DFT results

[r2SCAN] 4H-SiC, substitutional chlorine impurity at the carbon site next to a substitutional gallium impurity at the silicon site (ClC–GaSi), 4H, q = -2, C site (4 × Si at 1.88–1.90 Å) + Si site (4 × C at 1.88–1.89 Å) (remark: such values missed their lab check): initial-state C 1s binding-energy shift from the perfect crystal (one atom 5.7 Å from the defect's centre) = -0.73 eV
[r²SCAN+rVV10] a 2-atom Bi cluster on bare RuO2(110), lowest form found, unreacted with the surface (remark: this method missed its lab check; the slab's magnetism may be an artefact): binding energy per atom against isolated adatoms (positive if bound) = 0.45 eV, energy to detach one atom as an isolated adatom = 0.90 eV, binding energy per atom against free atoms (positive if bound) = 2.90 eV
[LAK on r²SCAN geometries] In-Ga-Zn oxide (amorphous, 2:1:1 metal atomic ratio), In atom (bonded to 5 O; to 6 O without the defect; 3.19 Å from the defect) at interstitial H (charge +1; as a hydroxyl; nearest metals Zn at 2.6 Å, In at 2.7 Å, In at 3.0 Å, In at 3.0 Å and In at 3.0 Å) (remark: such values missed their lab check, which had only other elements; a learned potential made the glass; includes a lasting rearrangement of the glass): quadrupole coupling C_Q of ¹¹⁵In = 257 MHz
[HSE06-D3(BJ)//r²SCAN+rVV10] bare (010) surface of β-Ga2O3, etch step *GaCl2 + HCl(g) → *GaCl2-Cl + H (on 1 O), where Cl is shared with Ga (HCl splitting its H-Cl bond; once the site has reacted with 2 HCl), lateral cell size: 1.37 nm² (remark: the surface is metastable, as it has a lower form): computed gap of the thin slab with its surface states (before the step) = 3.08 eV, highest occupied level of the slab (before the step, relative to vacuum) = -7.32 eV, lowest unoccupied level of the slab (before the step, relative to vacuum) = -4.24 eV
[RPBE] Mn substituting for Al at the coincidence interface of NiAl(110) with Si-terminated 3C-SiC(111), one solute atom per 1.16 nm², matched at 10:14 surface cells, rotated by 10.9°, SiC strained by 1.4% and -0.6% (remark: not checked against measurements; an idealized interface, with no sites tried inside the SiC): segregation energy from a substitutional site in bulk NiAl (negative if bound) (most stable site) = -0.17 eV
[LDA] polar orthorhombic (Pca21) ZrO2 with Nd on 6.25% of the cation sites and compensating vacancies on 1.56% of the O sites, (001) film, εxx = εyy = 0%, single SQS cell (Zr30Nd2O63), lowest unconstrained switching pathway found, 32 f.u. switched (remark: not checked against measurements): switching barrier = 24.0 meV per formula unit
[RPBE//rev-vdW-DF2] cyclo-CCCCHCHCH adsorption structure on Rh(100) (remark: the same calculation in rev-vdW-DF2 missed its lab check): formation energy (against CH4(g) and H2(g)) = 8.94 eV
[LDA] an SnS-type monolayer of SiGeS2 (Si and S above, Ge and S below), in a form with the cell's two metals shifted opposite ways, on the polar form's lattice (remark: not checked against measurements; the gap closes away from the polar form, so it's sensitive to the k-mesh): energy relative to the polar form = 278.99 meV per 4-atom cell
[B3LYP-D4/C-PCM with no outer waters] [Ni(C2H3O2)3(H2O)3]⁻(aq), octahedral, triplet, ligand bound by 3 carboxyl O; ligand, in any protonation state: acetate: O-H bond length of the most positive H = 0.969 Å, zero-point energy = 594.8 kJ/mol, coordination number of Ni = 6
[r2SCAN] θ-Al2O3 (C2/m), aluminum vacancy defect next to hydrogen at an interstitial site (Vac_Al–H_i), charge -1, Cs symmetry, atom: the defect's H, with 1 O as neighbours: single-atom (Einstein) wavenumber (stiffest axis, with all other atoms held) = 3529 cm-1, single-atom (Einstein) wavenumber (middle axis, with all other atoms held) = 888 cm-1, single-atom (Einstein) wavenumber (softest axis, with all other atoms held) = 669 cm-1
[LDA on r²SCAN+rVV10 geometries] ferroelectric Pca2_1 Hf0.5Zr0.5O2(001) film sandwiched between Al(111) electrodes under short-circuit conditions, ferroelectric: ordered alloy, 8 cation layers, single domain, electrodes: FCC Al strained to the ferroelectric, interfaces: abrupt, polarization reference: cubic fluorite (remark: the same calculation in r2SCAN+rVV10 missed its lab check; the electrode is strained by up to 6.9%; includes any change in the interface's bonding): change in the electron barrier on polarization switching (pointing away from the electrode minus toward it) = -0.20 eV
[r²SCAN on HSE06 geometries] diamond cubic Si (Fd-3m), substitutional gold dopant next to a substitutional sulfur dopant (AuSi–SSi), charge 0, spin 1/2, about Cs symmetry, nucleus: Si with 4 Si at 2.36 to 2.37 Å, 3.8 Å from the atom with the most spin, mean of 2 alike (remark: the isotropic part lacks core polarization): isotropic ²⁹Si hyperfine coupling a = -27.0 MHz, axial ²⁹Si hyperfine coupling b (A∥ = a + 2b) = -3.67 MHz
[optB88-vdW//rev-vdW-DF2] the reaction SiH3CH3* → SiH2CH3* + H* on Si-terminated CoSi2(111) precovered with 5.4 Co per nm², 1.12 nm² cell (remark: not checked against measurements; an adsorbed state may be short-lived; it may split as it lands): reaction energy (each species adsorbed separately) = -0.46 eV
[HSE06 on r²SCAN geometries] amorphous In-Zn-O with In:Zn = 1:5, O atom (bonded to 2 In and 2 Zn; 3.89 Å from the defect) at interstitial H (charge +1; as a hydroxyl; nearest metals Zn at 2.3 Å, Zn at 2.4 Å, Zn at 2.5 Å, Zn at 2.6 Å and Zn at 3.1 Å) (remark: such values missed their lab check; a learned potential made the glass): quadrupole coupling C_Q of ¹⁷O = 2.44 MHz
[LAK on r²SCAN geometries] In-Ga-Zn oxide (amorphous, 1:3:6 metal atomic ratio), Zn atom (bonded to 3 O at 1.85 to 1.89 Å), pristine structure from quench run 5 (remark: such values missed their lab check; a learned potential made the glass): quadrupole coupling C_Q of ⁶⁷Zn = 61.7 MHz
[r2SCAN] 3C-SiC (F-43m) with Cd on 6.25% of the Si sites (3.0×10²¹ cm⁻³), periodic array of neutral dopants, at the undoped r2SCAN lattice, no spin-orbit coupling (remark: not checked against measurements; its carriers are neither clearly free nor bound; the valence band edge is ill-defined): computed mean energy of the majority-spin impurity band in the gap (above the valence band edge) = 0.10 eV, computed bottom of the majority-spin impurity band in the gap (above the valence band edge) = -0.09 eV, computed top of the majority-spin impurity band in the gap (above the valence band edge) = 0.28 eV, filling of the majority-spin impurity band in the gap = 100 %, share on Cd of the majority-spin impurity band in the gap = 14 %, share on Cd's neighbors of the majority-spin impurity band in the gap = 37 %
[r2SCAN] zinc-blende InP (F-43m), Cd on In's site next to Se on P's site, charge 0 (remark: such values missed their lab check, which had only other elements; one k-point can split like atoms by about 0.3 eV): initial-state P 2p binding-energy shift from the perfect crystal (mean over 3 atoms 3.2 Å from the defect's centre) = -0.27 eV, initial-state In 3d binding-energy shift from the perfect crystal (mean over 3 atoms 3.4 Å from the defect's centre) = 0.32 eV, initial-state In 3d binding-energy shift from the perfect crystal (mean over 5 atoms 4.4 Å from the defect's centre) = -0.08 eV, initial-state In 3d binding-energy shift from the perfect crystal (mean over 3 atoms 5.2 Å from the defect's centre) = -0.11 eV
[RPBE//rev-vdW-DF2] surface step NH2* + O* → NH* + OH* on the Sc/Si-terminated (010) surface of ScSi, indexed with axes c < a < b: activation barrier from the separately adsorbed reactants = 1.25 eV
[r2SCAN] TiSi2 (Fddd), C54 structure, axes b < a < c, uniaxial compression along [100], other stresses relaxed: Young's modulus (at small strain) = 326 GPa
[rev-vdW-DF2] solid Ho(C5H4SiMe3)3 (C5H4SiMe3 has SMILES C[Si](C)(C)c1cc[cH-]c1), 8-formula-unit primitive cell of the Pbca molecular solid (remark: this method missed its lab check on differences between like compounds; this functional's sublimation energies depend on the pseudopotentials): static sublimation energy (no vibrations) = 156.7 kJ/mol, sublimation enthalpy at 298 K (estimated as the static energy minus 2RT) = 151.7 kJ/mol, energy to separate the crystal into unrelaxed molecules = 165.2 kJ/mol, energy change of a free molecule on relaxing from its shape in the crystal = -8.6 kJ/mol
[rev-vdW-DF2 on r²SCAN+rVV10 geometries] amorphous La2Si2O7, reaction Si-O + HF → Si-F + H-O of one molecule with one Si-O bond, at one 1.6 Å bond picked as typical, with the attacked Si bonded to 4 O, and the leaving O to 1 Si and 2 La at angles of 124° and 134° to the bond (remark: the same calculation in r2SCAN+rVV10 missed its lab check on reaction energies; a learned potential made the glass; other bonds change too; the search is unsure in glasses with a metal; the molecule splits at another bond first): reaction energy (from the free gas and the empty glass, negative if favourable) = -0.23 eV
[ωB97X-D3(BJ)] transition state of the gas-phase ligand exchange Ru(EtCp)(dmpd) + AlCl3 → Ru(EtCp)Cl + Al(dmpd)Cl2, singlet path, step 1 of 2; dmpd: 2,4-dimethylpentadienyl: magnitude of the imaginary frequency = 128 cm-1, total Hirshfeld charge on the first reactant's atoms = 0.41 e
[rev-vdW-DF2] subsurface interstitial H under the Pt(111) surface, the most weakly bound atom of an adsorbed layer of 10.6 H atoms/nm² (5 per cell), with the others left on the surface, most stable site up to 2.15 Å deep: largest displacement of a host atom (in the cell, from all its H atoms together) = 0.43 Å, strain energy of the host lattice (in the cell, from all its H atoms together) = 0.52 eV
[HSE06 on r²SCAN geometries] BP (F-43m) with S on 6.25% of the P sites (2.7×10²¹ cm⁻³), periodic array of neutral dopants, at the undoped r2SCAN lattice, no spin-orbit coupling (remark: not checked against measurements): Fermi level above the conduction band edge = 0.463 eV